crystal & case & method & remark & U_eff [eV] \\
\hline
N_O defect in amorphous InGaZnO$_4$ with a low mass density of 4.75 g cm⁻³ & fourfold O site in the pristine host, with Ga at 1.86 Å and Zn at 1.96, 2.00 and 2.07 Å & HSE06 (relaxed in HSE06) & a learned potential made the glass; not checked against measurements, and a related check on crystals missed; one site in one model & 0.43 \\